Calculated properties

We ran r2SCAN+U on Fe2RhO6 in P42/mnm and found that its main component Vzz of the EFG tensor at Fe is 2.31 ×10²¹ V/m², its quadrupole asymmetry parameter for iron is 0.88, its main component Vzz of the EFG tensor at Rh is -5.97 ×10²¹ V/m² and its quadrupole asymmetry parameter for rhodium is 0.29.

When LaY3S6 in P21/m is calculated with r2SCAN, the C11 is 124 GPa, the C12 is 38.2 GPa, the C13 is 54.0 GPa, the C22 is 131 GPa, the C23 is 51.6 GPa and the C33 is 134 GPa.

We ran r2SCAN on orthorhombic TbPS in Pnma and found that its electron DOS effective mass is 1.1 m0, its effective DOS Nc (T = 300 K) is 2.9e+19 cm⁻³, its energy of the next conduction band above the lowest one is 0.00 eV, its hole effective mass mh* is 1.3 m0, its hole DOS effective mass is 2.1 m0 and its VB effective density of states at room temperature is 7.7e+19 cm⁻³.

We ran r2SCAN+rVV10 on Fr2NaAlAs2 in Ibam and found that its abs(CQ) for As is 50.2 MHz and its highest zero-field quadrupole resonance frequency of the As nuclei is 25.4 MHz.

We ran r2SCAN on monoclinic copper selenate in P21/m and found that its energy separation to the next valence band of the same spin is 0.04 eV.

When orthorhombic Pd4InSb3 in Imm2 is calculated with r2SCAN, the C44 is 57.5 GPa, the C55 is 17.0 GPa and the C66 is 55.9 GPa.

We ran r2SCAN on tetragonal RhAg3Zn4 in P4/mmm and found that its C11 is 154 GPa, its C12 is 103 GPa, its C13 is 115 GPa, its C33 is 119 GPa, its C44 is 70.0 GPa and its C66 is 68.4 GPa.

When monoclinic In2Sn3Cl8 in C2/m is calculated with r2SCAN+rVV10, the formation energy relative to the convex hull is 108 meV/atom, the atomisation energy per atom is 3.09 eV/atom, the density ρ is 3.57 g/cm3 and the SOC-corrected formation energy is -1.062 eV/atom.